{"formula": "HfHgF6", "sg": "R-3", "xc": "GGA-PBEsol", "mean clamped-ion dielectric constant": 2.399, "orientationally averaged refractive index in the long-wavelength limit": 1.549, "optical birefringence (extraordinary minus ordinary)": 0.011}